{"formula": "Ti6BAs2", "sg": "P-62m", "case": "in the unit cell of Ti6BP2", "xc": "HSE06 hybrid DFT", "theoretical band gap [eV]": 0.00}